Computed values

Compound  Space group  System  lab value  Method  Result
CuCd4As3  P-6m2  -  -  DFT-PBE  formation energy from the elements 0.12 eV/atom
Cl1 P1 Zr1  P3m1  biaxially strained by +1.6% in the (0001) plane  -  DFT (LDA)  strain energy 4.637 meV/atom; average in-plane stress (tensile positive) 2.060 GPa
alpha-Ti  P6<sub>3</sub>/mmc  -  bulk modulus 110 GPa (hcp)  GFN1-xTB (tight binding)  bulk modulus 153 GPa
Ag1 Bi1 Cl1 P1  -  nanosheet, biaxial in-plane strain ε = -1%  -  HSEsol  calculated band gap 0.86 eV